compound & symmetry & method & softest optical mode frequency at q = 0 (negative if unstable) [cm^-1] \\
\hline
Sc$_{2}$CuGa$_{2}$ & #127 & PET-OMat-S (machine-learned potential) & 37.77 \\